Computed values

HSE06@PBE run on NaLi2S3 (Amm2) finished: theoretical energy gap = 1.22 eV
PBE run on Hg1 Se1 Te1 Zn1 (P3m1, no. 156) finished: theoretical energy gap = 0.00 eV
PET-OMat-S (machine-learned potential) run on Ag1 Ru3 (Pm-3m, no. 221) (remark: without LO-TO splitting) finished: ω_max(Γ) = 215 cm-1
GLLB-SC run on Bi2InSbSe6, sheet finished: theoretical Eg^dir = 1.749 eV